We ran rev-vdW-DF2 on an AlI3 adsorbate on Al-terminated Al3Ta(110) bearing 7.2 Br atoms nm⁻² (cell cross-section 1.4 nm^2) (remark: the surface itself rearranges; the layer rearranges into a lower form than its reference; an adsorbed state may be short-lived; the layer has a lower arrangement that the search missed; may include a further rebuilding of the surface) and found that its shortest I-Al distance (adsorbate I, surface Al) is 2.84 angstrom and its maximum Al-I bond length within the adsorbate is 2.62 angstrom.